crystal  space group  method  mean atomic volume [Å^3/atom]
Cu2ZnTiTe4  P31  DFT-r2SCAN  27.3